formula; symmetry; functional; bulk modulus (K) [GPa]
Fe2P-type Pt2Ge; P-62m; r2SCAN meta-GGA; 190